Formula	Space group	Method	Result
NiPt	Cmcm	r²SCAN	field gradient's asymmetry (Ni) 0.71; field gradient Vzz (Pt) -9.61 ×10²¹ V/m²; field gradient's asymmetry (Pt) 0.08
Au$_{7}$GaGe$_{2}$	Cmmm	r²SCAN	field gradient's asymmetry (Ge) 0.12